| crystal | space group | case | functional | result |
|---|---|---|---|---|
| MgCd2Te3 | No. 9 | evaluated at temperature T = 300 K | r2SCAN+rVV10 | median mean free path of heat-carrying phonons 170 nm; median vg of heat-carrying phonons 1.6 km/s; median heat-carrier lifetime 96 ps |
| CaCu4As2 | R-3m | electrons | HSE06+SOC | absolute Seebeck coefficient S(T = 300 K) at doping level N = 1e+18 cm⁻³ -12 uV/K; absolute Seebeck coefficient S(T = 300 K) at doping level N = 1e+19 cm⁻³ -12 uV/K; absolute Seebeck coefficient S(T = 300 K) at doping level N = 1e+20 cm⁻³ -12 uV/K; absolute Seebeck coefficient S(T = 300 K) at doping level N = 1e+21 cm⁻³ -7 uV/K |
| GaAlO3 | No. 155 | - | hybrid DFT (HSE06) | clamped-ion dielectric permittivity ε(∞) 3.43; refractive index 1.85; birefringence magnitude 0.020; reflectivity below the band gap 0.089; electronic part of the polarisability (αel) 4.84 Å³ per formula unit |
| CaZrV2O8 | No. 119 | mobile electrons | r2SCAN+SOC | maximum S²σ/τ at 300 K 4.1 ×10¹⁰ W/(m K² s); maximum S²σ/τ at 600 K 11 ×10¹⁰ W/(m K² s); maximum S²σ/τ at 900 K 19 ×10¹⁰ W/(m K² s) |